| Crystal | Space group | Case | Theory | Remark | Result |
|---|---|---|---|---|---|
| amorphous indium zinc oxide with an atomic In:Zn ratio of 5:1 | - | O atom (bonded to 3 In and 1 Zn; 3.09 Å from the defect) at an O vacancy (charge 0; the missing O was bonded to 4 In; nearest metals In at 1.9 Å, In at 2.3 Å, In at 2.5 Å, In at 2.7 Å and Zn at 3.1 Å) | LAK on r²SCAN geometries | such values missed their lab check; a learned potential made the glass; it may ionize in a larger cell | C_Q (e²qQ/h) of ¹⁷O -2.03 MHz |
| •N≡Si2Ga dangling bond with an added H, near the interface of Si3N4 on polar-face Al0.25Ga0.75N | - | 1.4 Å into the amorphous Si3N4 from interface 1, the metal face, (0001), of Al0.25Ga0.75N against Si3N4 | r2SCAN meta-GGA | one site in one model; a lower structure may be missing; not checked against measurements | H dissociation energy to an interstitial site 5.7 Å into a-Si3N4, midgap E_F of Al0.25Ga0.75N (positive if bound) 1.18 eV |
| baddeleyite-type HfO2 | - | C_{O}-Mg_{Hf} pair, charge +1, spin 1/2, on the O site with 3 Hf at a mean 2.08 Å, about C1 symmetry, nucleus: O with 3 Hf at 2.08 to 2.23 Å and 1 Mg at 2.10 Å, 3.12 Å from the atom with the most spin | r²SCAN on HSE06 geometries | - | ¹⁷O quadrupole coupling constant 1.42 MHz; spin-up minus spin-down electron count in the atom's Voronoi cell 0.024 electrons |
| a-HfOF2 | - | ligand transfer F* + AlCl(CH3)2 → Cl* + AlF(CH3)2, which hands Cl to a top Hf atom (originally bonded to 6 F), 1.39 nm² cell | transition-state theory on RPBE//r²SCAN+rVV10 | r2SCAN+rVV10 missed its lab check on barriers; a lower path may exist; one site of one small amorphous model; the barrier may be largely the molecule's release from another site; this method's largest rise lies between other states | log10 of the pseudo-first-order rate constant in s⁻¹ per free site, from the gas at 1 Torr and 350 °C -3.5; log10 of the rate constant (s⁻¹) from the adsorbed state at 150 °C 4.2; log10 of the rate constant (s⁻¹) from the adsorbed state at 250 °C 5.6; log10 of the rate constant (s⁻¹) from the adsorbed state at 350 °C 6.6 |
| clean germanium (100) surface with p(2×2) dimer buckling | - | gain peak (mostly the umbrella of CH3 bonded to N) in the infrared difference spectrum (after less before, reacting groups only, field normal to the surface, 20 cm-1 line width) of the step Hf(NEtMe)4 → Hf(NEtMe)3* + NEtMe*, 1.3 nm² cell | r²SCAN+rVV10 | the product may have lower forms | harmonic vibrational frequency 1423 cm-1 |
| nitrogen on the oxygen site near the interface of a-SiO2 on a-InGaZnO4 | - | 1.3 Å into the amorphous InGaZnO4 from interface 1, at a site bonded to 1 Ga + 2 In | HISS | one site in one model; a metastable level in HSE06; not converged with the cell's size; the same calculation in HSE06 missed its lab check | (+1/0) charge transition level above the VBM of amorphous InGaZnO4 1.46 eV |
| C at the Si site near the interface of nitrided SiO2 over 4H-SiC(11-20) | - | 6.8 Å into the 4H-SiC from interface 1, at a site bonded to 4 C | HSE06 hybrid DFT | one site in one model; shallow levels aren't counted | most stable charge state from the VBM to the CBM of 4H-SiC 0.00 e |
| β-Si3N4 | P63/m | Hf on Si's site next to a vacancy of N, charge 0, spin 1/2, on the N site with 3 Si at a mean 1.73 Å, about Cs symmetry, nucleus: N with 3 Si at 1.75 to 1.79 Å and 1 Hf at 2.74 Å, 2.74 Å from the atom with the most spin | DD-PBE0 on HSE06 geometries | - | ¹⁴N Fermi contact hyperfine constant 33.7 MHz; nitrogen-14 anisotropic hyperfine parameter (A∥ − a)/2 3.06 MHz; ¹⁴N quadrupole coupling constant e²qQ/h -1.89 MHz; spin-up minus spin-down electron count in the atom's Voronoi cell 0.072 electrons |
| amorphous indium zinc oxide with an atomic In:Zn ratio of 1:5 | - | In atom (bonded to 4 O; 3.79 Å from the defect) at interstitial H (charge -1; as a hydroxyl; nearest metals Zn at 2.5 Å, Zn at 2.5 Å, Zn at 2.6 Å, Zn at 2.7 Å and In at 2.9 Å) | r2SCAN meta-GGA | such values missed their lab check, which had only other elements; a learned potential made the glass; it may ionize in a larger cell; metals trap two of the electrons, and in HSE06 such forms are almost never as stable as charge +1; includes a lasting rearrangement of the glass | indium-115 quadrupolar coupling C_Q -204 MHz; asymmetry parameter η of the electric field gradient tensor 0.62 |
| the aqueous cleavage of the Si-N bond of Si(NHSiH3)F2-NHSiH3 (a cluster model of silicon nitride) by water (helped by NH3) | - | 3 further explicit waters, etchant at 1 mol/L, associative path | r²SCAN-D4/SMD//B3LYP-D4 | this method missed its lab check | relative Gibbs energy of the post-reaction complex (25 °C, separated reactants as zero) -50.4 kJ/mol |
| clean Ru(0001) | - | band of the in-plane vibration of H bonded to three Ru (the lower in wavenumber of 2 such; 3 modes per cell) at the reacting site after the step SiH3* → SiH2* + H* (earlier: SiH4 dissociates at its bond to H), 1.0 nm² cell | rev-vdW-DF2 | such values missed their lab check in r2SCAN+rVV10; other bonds also changed, which the equation doesn't show; the product may have lower forms | intensity-weighted mean harmonic frequency 663 cm-1 |
| Nb4N3 | I4/mmm | In on Nb's site, the lowest of the inequivalent sites | PBEsol on r²SCAN geometries | not checked against measurements | heat of solution of indium (references: bulk In and bulk Nb) 3.73 eV |